First-principles data

crystal  symmetry  functional  calculated density [g cm⁻³]  average distance from each atom to its closest neighbor [Å]  lattice parameter a [Å]  b [Å]  c [Å]  mean interatomic distance between palladium and its 12 nearest neighbouring atoms [Å]
InAu5PdSb  Amm2  DFT (PBEsol)  15.37  2.877  4.762  5.793  10.40  2.930